DFT results

monoclinic PtSSe in C2/m by RPA@r2SCAN → formation energy -0.43 eV per atom